[PET-OMat-S (machine-learned potential)] Ta₂Ru₃Al₃ (Pmmm, No. 47) (remark: without LO-TO splitting): highest Γ-point phonon frequency = 387 1/cm
[MACE-MPA-0+D3(BJ) (machine-learned potential)] In₃GaAs₂Bi₂ (P4̄m2, No. 115), same cell size and shape as In₃GaAs₂Sb₂ (remark: without LO-TO splitting): highest Γ-point phonon frequency = 229 1/cm